crystal, space group, case, theory, ΔE_ads of undissociated CH₄ at the r²SCAN level [eV]
ScNbSi2, P21/m, (210) surface, r2SCAN, -0.23
CaNb₃O₆, "Immm, No. 71", (101) facet, r2SCAN, -0.14